{"compound": "zinc-blende ZnS", "measured": "electron mass = 0.34 m_e (cubic)", "method": "PBE+D4+U", "electron effective mass m* [m_0]": 0.20}